DFT results

Ag-Cu compound AgCu6 (R-3) by HSE -> electronic DOS in a window of about ±0.4 eV centered on the Fermi energy 0.232 states/eV per atom
Ag2Cu7 (C2/m) by WC -> electronic DOS in a window of about ±0.4 eV centered on the Fermi energy 0.291 states/eV per atom
Co-Pt compound Co8Pt (I4/mmm) by r²SCAN+rVV10 -> electronic DOS in a window of about ±0.4 eV centered on the Fermi energy 0.801 states/eV per atom, DOS spin polarization near E_F -66.50 %, largest single-site spin moment (m_max) 1.996 Bohr magnetons
Nb2MnPd (P4/mmm), Cu substituting for Pd, 1 in 8 by r²SCAN -> electronic DOS in a window of about ±0.4 eV centered on the Fermi energy 0.732 states/eV per atom